Calculated properties

Crystal & Theory & Result \\
\hline
4H-SiC, doped with 10^17.7 cm⁻³ Al, grown at 1200 °C with anion share 0.8 & our DFT code (r2SCAN) & log10 of the holes per cm³ 17.24; supersaturation -0.901 eV \\
GaAs grown in a hydrogen ambient (10^−4 bar, 800 °C, anion share 0.7) with Mg at a doping level of 10^20 cm⁻³ and given a post-growth anneal at 600 °C & VASP (PBEsol) & log10 of the holes per cm³ 20.00; acceptor level 0.0202 eV; log10 of the compensating charge per cm³ 16.81; supersaturation 0.147 eV \\